Simulation summary

| formula | space group | system | functional | remark | result |
|---|---|---|---|---|---|
| a free-standing (110) film of 6 cation layers cut from rutile (P42/mnm) TiO2 | - | 2×1 cell, bare, doped with 1 Si for Ti per 38 Å² cell, dopants in the outermost cation layer | r2SCAN+rVV10 | not checked against measurements | solution energy (taking up α-cristobalite and giving off rutile TiO2) 0.942 eV per Si; ΔE_vac(doped) − ΔE_vac(undoped) with ΔE_vac taken as dopant-side face minus far face 0.10 eV |
| cubic gallium phosphide | - | manganese incorporated on the gallium sublattice, charge 0, spin 2, about C3v symmetry, nucleus: P with 3 Ga at 2.35 to 2.37 Å and 1 Mn at 2.42 Å, 2.42 Å from the atom with the most spin | DD-PBE0 on HSE06 geometries | rough, as it's sensitive to the k-mesh; the isotropic part lacks core polarization | ³¹P isotropic hyperfine interaction a_iso -15.3 MHz; anisotropic part of the ³¹P hyperfine tensor, (A∥ − a_iso)/2 -14.5 MHz |
| aqueous oxidation of the Ge-Ge bond of GeH2-Ge on an edge of a ten-atom cage cut from germanium and capped with H, as on a (100) face (a cluster model of germanium) by H2O2 | - | etchant conc. 1 M, single-step oxidation, 3 added explicit H₂O | ωB97M-V/C-PCM//B3LYP-D4 | this method missed its lab check; the change with temperature is unreliable; B3LYP-D4 and ωB97M-V disagree, so the saddle may be misplaced; probably too high, as this functional overestimates saddles with a long O-O bond; ωB97M-V's barriers for Ge and SiGe are far above those from measured etch rates | log₁₀(k_TST/s⁻¹) per bond (80 °C, [etchant] = 1 M) -15.3 |
| ordered Ga₀.₇₅Al₀.₂₅P | P4̄3m | argon interstitial, alloy with an ordered atomic arrangement | DD-RSH-CAM | the carriers may be the host's own; a lower state may be missing; this method missed its lab check | upper limit of the stable charge-state range 2 e; lowest value of q among the stable charge states 0.00 e |